| Compound | Symmetry | Theory | Number of 3p electrons per potassium atom in filled states | VBM-referenced center of mass of the occupied K 3p partial DOS [eV] | Number of 5s electrons per indium atom in filled states | VBM-referenced center of mass of the occupied In 5s partial DOS [eV] | Number of 5p electrons per indium atom in filled states | VBM-referenced center of mass of the occupied In 5p partial DOS [eV] |
|---|---|---|---|---|---|---|---|---|
| K2In2GeO6 | C2/m, no. 12 | r²SCAN | 5.9 | -12.16 | 0.6 | -4.33 | 0.7 | -2.69 |